Calculated properties

When chalcopyrite ZnSiAs2 (I-42d) (wavelength: 445) is calculated with HSE, the HSE06 refractive index at 445 nm is 4.18 and the birefringence at 445 nm from the HSE06 band structure is 0.103.